When neutral N at an interstitial site (N(i)) in cubic Sc6ZrS8 (scandium zirconium sulfide) (Fm-3m) (cell size N_atoms = 30) is calculated with r2SCAN+SOC, the density of states within about 0.4 eV of the Fermi energy is 0.420 states/eV per atom. We ran GAM on Ta2MnIn (P4/mmm) and found that its density of states within about 0.4 eV of the Fermi energy is 0.802 states/eV per atom. We ran rVV10 on a vanadium dopant on a Sn site (site 2 of 2) in trigonal ordered Sn0.8Ge0.2Se2 (P-3m1) (1 in every 12 substituted) and found that its density of states within about 0.4 eV of the Fermi energy is 0.330 states/eV per atom. We ran GGA-PBEsol on Cu substituting for Co in CoAgAl2 (I-4m2) (1 in 9) and found that its density of states within about 0.4 eV of the Fermi energy is 0.398 states/eV per atom. We ran r2SCAN+SOC on In substituting for Sn (5-fold site) in SrRh2Sn2 (Cmme) (1 in 12) and found that its density of states within about 0.4 eV of the Fermi energy is 0.514 states/eV per atom. We ran GGA-PBEsol on rhombohedral Ag3Cu7 intermetallic (R-3m) and found that its density of states within about 0.4 eV of the Fermi energy is 0.290 states/eV per atom. We ran HSE06 on monoclinic Cu4Zn8Sn intermetallic (C2/m) and found that its density of states within about 0.4 eV of the Fermi energy is 0.251 states/eV per atom. We ran vdW-DF3-opt1 on V13Pd3 (Amm2) and found that its density of states within about 0.4 eV of the Fermi energy is 1.054 states/eV per atom. When an In dopant on a Ti site (InTi) in 1T-titanium ditelluride (P-3m1) (1 in every 9 substituted) is calculated with rVV10, the density of states within about 0.4 eV of the Fermi energy is 0.578 states/eV per atom. We ran GGA-PBEsol on the neutral Y self-interstitial (Y(i)) in hexagonal YCu3Al2 intermetallic (P6/mmm) (cell size N_atoms = 54) and found that its density of states within about 0.4 eV of the Fermi energy is 0.473 states/eV per atom. We ran HISS on a neutral W vacancy in WCr4Al (F-43m) (24-atom cell) and found that its density of states within about 0.4 eV of the Fermi energy is 0.463 states/eV per atom. When a Pt dopant on a Pd site (PtPd) in trigonal Pd6S (palladium sulfide) (P-31c) (1 in every 36 substituted) is calculated with r²SCAN, the density of states within about 0.4 eV of the Fermi energy is 0.590 states/eV per atom. When trigonal BaRuV2O8 (barium ruthenium vanadium oxide) (P-3m1) is calculated with GGA-PBEsol, the density of states within about 0.4 eV of the Fermi energy is 0.300 states/eV per atom, the spin polarization ratio near the Fermi energy is -56.90 %, the Hill-averaged shear modulus GH is 28.73 GPa, the isotropic Young's modulus in the Voigt–Reuss–Hill (VRH) scheme is 76.45 GPa, the stiffness matrix element C11 is 139.6 GPa and the stiffness matrix element C12 is 78.09 GPa. When tetragonal TiPd3 intermetallic (I4/mmm) is calculated with HSE06, the density of states within about 0.4 eV of the Fermi energy is 0.347 states/eV per atom. When Y3Pt4Ge4 (C2/m) is calculated with rev-vdW-DF2, the density of states within about 0.4 eV of the Fermi energy is 0.404 states/eV per atom. When Ti2WGa2 (P4/mbm) is calculated with AM05, the density of states within about 0.4 eV of the Fermi energy is 0.652 states/eV per atom. We ran GGA-PBEsol on an As dopant on a N site (AsN) in cubic Hf3ZrCN3 (Pm-3m) (1 in every 12 substituted) and found that its density of states within about 0.4 eV of the Fermi energy is 0.290 states/eV per atom. When a neutral W vacancy (VW) (next to 1 S and 5 Se) in monoclinic TaW3S3Se5 (Pm) (cell size N_atoms = 24) is calculated with rVV10, the density of states within about 0.4 eV of the Fermi energy is 0.469 states/eV per atom. When cubic Pd7Ag intermetallic (Fm-3m) is calculated with WC, the density of states within about 0.4 eV of the Fermi energy is 1.407 states/eV per atom. We ran HSE12s on tetragonal MoPt6Pd intermetallic (P4/mmm) and found that its density of states within about 0.4 eV of the Fermi energy is 0.736 states/eV per atom. We ran HSE06 on a Li dopant on a Ti site (LiTi) (15-fold site) in D88 pentatitanium trisilicide (1 in every 20 substituted) and found that its density of states within about 0.4 eV of the Fermi energy is 0.407 states/eV per atom. We ran MS-B86bl on a neutral Y vacancy (VY) in tetragonal MgY2Pt3Ge4 (magnesium yttrium platinum germanide) (P-4m2) (cell size N_atoms = 30) and found that its density of states within about 0.4 eV of the Fermi energy is 0.427 states/eV per atom. We ran r²SCAN on a Cl dopant on a Se site (ClSe) in orthorhombic Ba2AuSe (barium gold selenide) (Cmcm) (1 in every 8 substituted) and found that its density of states within about 0.4 eV of the Fermi energy is 0.603 states/eV per atom. We ran GFN1-xTB (tight binding) on epsilon-titanium monoxide and found that its density of states within about 0.4 eV of the Fermi energy is 1.363 states/eV per atom. We ran SOGGA on tetragonal HfZrIr4Zn2 intermetallic (P4/mmm) (remark: doubtful) and found that its density of states within about 0.4 eV of the Fermi energy is 0.203 states/eV per atom. We ran LDA on hexagonal Hf2S (dihafnium sulfide) (P63/mmc) and found that its density of states within about 0.4 eV of the Fermi energy is 0.502 states/eV per atom. We ran SOGGA on tetragonal BaRuRhP2 (barium ruthenium rhodium phosphide) (I-4m2) and found that its density of states within about 0.4 eV of the Fermi energy is 0.406 states/eV per atom. We ran vdW-DF3-opt1 on a Hf dopant on a Ta site (HfTa) (10-fold site) in tetragonal Ta3S2 (tantalum sulfide) (I4/mmm) (1 in every 15 substituted) and found that its density of states within about 0.4 eV of the Fermi energy is 0.520 states/eV per atom. We ran r²SCAN on a neutral Ta-on-Si antisite in Ta4CoSi (I422) (24-atom cell) and found that its density of states within about 0.4 eV of the Fermi energy is 0.784 states/eV per atom. When tetragonal La4Pt4MgIn intermetallic (P4/m) is calculated with GGA-PBEsol, the density of states within about 0.4 eV of the Fermi energy is 0.664 states/eV per atom. When tetragonal SrAu2P (strontium gold phosphide) (I-4m2) is calculated with r2SCAN+D3(BJ), the density of states within about 0.4 eV of the Fermi energy is 0.393 states/eV per atom. We ran GGA-PBEsol on a neutral Rh antisite on the Pt site (RhPt) (4-fold site) in tetragonal Ca2RhPt3Sn4 intermetallic (P-4m2) (cell size N_atoms = 30) and found that its density of states within about 0.4 eV of the Fermi energy is 0.431 states/eV per atom.